DFT results

Within ωB97X-D3(BJ), the reaction of W(NH2)3Cl2 with NH3 to form W(NH2)4Cl and HCl in the gas phase is found to have a distance between the W and Cl atoms of the reacting bond in the first reactant of 2.38 Å, a Mayer bond order of the first reactant's reacting tungsten–chlorine bond of 0.89, an atomic charge of W in the first reactant from Hirshfeld population analysis of 0.60 e, a d(H–N) of the reacting bond in the second reactant of 1.01 Å and a Mayer bond order of the reacting H-N bond in the second reactant of 1.00.